First-principles data

cubic Co3 Ga1 [Fm3̄m], (111)-oriented surface, outermost layer half a plane of Ga, subsurface Co by r²SCAN => work function 4.65 eV
trigonal Al2 C2 Cr3 V1 [P3m1], (0001)-oriented surface, outermost layer Al, subsurface Cr, C, Cr, Al and Cr by r²SCAN => work function 4.33 eV
Sr2SnGe [P21/m], (10-1) surface, ending in 2 Sr over SnGe by r²SCAN => work function 1.90 eV
orthorhombic Rh2 V1 Zn1 [Pmmm], (001)-oriented surface, outermost layer Rh, subsurface Rh and 2 V by r²SCAN => work function 4.39 eV